With r2SCAN-D4//ωB97X-D3(BJ), we obtain for the gas-phase dissociative ionization e⁻ + WO2Me2 → W(O)Me2 + O⁺ + 2 e⁻ (remark: not checked against measurements; a ground state's spin is unsure) a thermodynamic threshold energy at 0 K of 21.62 eV. Calculations on electron-impact ion-pair formation from gas-phase RuOBr4 giving RuBr4⁺ and O⁻ with r2SCAN-D4//ωB97X-D3(BJ) (remark: not checked against measurements) yield a thermodynamic threshold energy at 0 K of 10.80 eV. Calculations on the gas-phase dissociative ionization e⁻ + 4-MeOC6H4NH2 → C6H6N (SMILES Nc1cc[c]cc1) + OCH3⁺ (rearranged) + 2 e⁻ (parent molecule: 4-methoxyaniline) with ωB97M-V//ωB97X-D3(BJ) yield a thermodynamic threshold energy at 0 K of 11.47 eV. With PBE0-D3(BJ)//ωB97X-D3(BJ), we obtain for dissociative electron ionisation of an isolated ZrF4(NH3) molecule into ZrF4⁺, neutral NH3 and 2 outgoing electrons (remark: not checked against measurements) a thermodynamic threshold energy at 0 K of 14.57 eV. Calculations on the gas-phase dissociative electron attachment e⁻ + BH2(SMe) → BH(SMe)⁻ + H with B2GP-PLYP-D3(BJ)//ωB97X-D3(BJ) (remark: not checked against measurements) yield a thermodynamic threshold energy at 0 K of 3.77 eV. Calculations on the gas-phase dissociative ionization e⁻ + Et2S2 → CH3CHSSCH2CH3⁺ + H + 2 e⁻ (parent molecule: diethyl disulfide) with r2SCAN-D4//ωB97X-D3(BJ) (remark: not checked against measurements) yield a thermodynamic threshold energy at 0 K of 10.19 eV. With PBE0-D3(BJ)//ωB97X-D3(BJ), we obtain for the gas-phase ion-pair formation e⁻ + InMe2(OMe) → InMe2⁺ + OCH3⁻ + e⁻ (remark: not checked against measurements) a thermodynamic threshold energy at 0 K of 7.60 eV. Calculations on the gas-phase ion-pair formation e⁻ + Mo(O)Et → MoO⁻ + C2H5⁺ + e⁻ with ωB97M-V//ωB97X-D3(BJ) (remark: not checked against measurements; a ground state's spin is unsure) yield a thermodynamic threshold energy at 0 K of 9.51 eV. With PBE0-D3(BJ)//ωB97X-D3(BJ), we obtain for the gas-phase dissociative electron attachment e⁻ + HfCp2Br2 → HfCpBr2 + Cp⁻ (remark: not checked against measurements) a thermodynamic threshold energy at 0 K of 2.16 eV. Calculations on the gas-phase dissociative ionization e⁻ + MoCpH2 → MoH2⁺ (rearranged) + Cp + 2 e⁻ with r2SCAN-D4//ωB97X-D3(BJ) (remark: not checked against measurements) yield a thermodynamic threshold energy at 0 K of 10.55 eV. With CCSD(T)//ωB97X-D3(BJ), we obtain for the gas-phase dissociative electron attachment e⁻ + IrMe → Ir + CH3⁻ (remark: not checked against measurements) a thermodynamic threshold energy at 0 K of 2.81 eV. Calculations on electron-impact ion-pair formation from gas-phase ScHCl2 giving ScCl2⁺ and H⁻ with CCSD(T)//ωB97X-D3(BJ) (remark: not checked against measurements) yield a thermodynamic threshold energy at 0 K of 9.46 eV.